HSE06-D3(BJ) on r2SCAN+rVV10 geometries gives a bilayer of α-In2Se3 (fourfold side up) on α-In2Se3 (fourfold side down) midway between AbBcA BaCcB and AbBcA CbAaC stacking (biaxial strain of -1%, stacking sequence read from the bottom up, capital letters denote anions) (remark: not checked against measurements; a layer's own planes slip at some shifts, so it may keep its form only by symmetry; sensitive to the layer spacing, which this method didn't relax) a stacking energy ΔE_stack relative to the AbBcA BaCcB registry of 31.94 meV per unit cell. HSE06-D3(BJ) on r2SCAN+rVV10 geometries predicts that a bilayer of α-In2Se3-type Ga2Se3 (fourfold side up) on α-In2Se3-type Ga2Se3 (fourfold side down) in AbBcA AcBbA stacking (sites lettered from the bottom, anions in capitals) (remark: not checked against measurements; sensitive to the layer spacing, which this method didn't relax) has a stacking energy ΔE_stack relative to the AbBcA BaCcB registry of 126.68 meV per unit cell.